Calculated properties

compound, case, functional, remark, aluminum–nitrogen bond length [Å], aluminum–carbon bond length [Å], shortest adsorbate–surface Al–N distance [Å], longest adsorbate–surface Al–N bond [Å], vertical distance above the highest heavy atom of the adsorbate-free surface [Å]
AlN(10-10) surface with every topmost Al capped by one NH2 and every topmost N by one H, "Al atom (in CH6AlN2; bonded to N and C, and to 2 N of the surface) of the adsorbed product of the step N-AlMe2* + N2H4 → N-AlMe(NHNH2)* + CH4 (earlier: AlMe3 monomer binds at N-H and loses Me as CH4), coverage 1.08 × 10¹⁴ cm⁻²", r2SCAN+rVV10, the product may have lower forms, 1.85, 1.99, 1.92, 1.94, 0.1